Computed values

- Ir₃Rb₂CsS₆ in Cm, (001) plane strained biaxially by +2%, remaining dimensions unchanged: PET-MAD-S 1.6+D3(BJ) (machine-learned potential) softest optical mode frequency at q = 0 (negative if unstable) 65.33 cm⁻¹
- Al₈PdTi₂ in P4/mmm: SevenNet-0 (machine-learned potential) heat of formation -0.5 eV per atom